{"formula": "C₆H₄INO", "sg": "P2₁", "xc": "HSE06+D3", "theoretical smallest direct gap [eV]": 2.503}